At the r2SCAN+rVV10 with HSE06 band edges level, F on Se's site in TlSbP2Se6 (P21) (site 2a at 0.09 0.7 0.23, in the growth that favours it most) shows a defect formation energy at mid-gap of 0.86 eV.
At the HSE level, the (10-11) facet of K4CdCl6 (R-3c) (Cl-terminated, with a half layer of K and K beneath, from the bulk band edges) shows an electron affinity (EA) of 1.27 eV.
According to r2SCAN+rVV10, the (010) surface of AgZnGaSe3 (Cm) (ending in AgZnGaSe3 over AgZnGaSe3) has an Ag surface-atom displacement along the outward normal, referenced to the slab center of -0.60 Å, a Zn surface-atom displacement along the outward normal, referenced to the slab center of -0.54 Å and a Ga surface-atom displacement along the outward normal, referenced to the slab center of -0.53 Å.
According to HSE, the complex formed by a Si-for-Zn substitution and a missing Zn atom (SiZn–VZn) in ZnO has an association energy (positive means attraction) for (Si_Zn-v_Zn)⁺² formed from Si_Zn⁺² + v_Zn⁰ of 0.85 eV, an association energy (positive means attraction) for (Si_Zn-v_Zn)⁺¹ formed from Si_Zn⁺² + v_Zn⁻¹ of 1.57 eV and an association energy (positive means attraction) for (Si_Zn-v_Zn)⁰ formed from Si_Zn⁺² + v_Zn⁻² of 2.14 eV.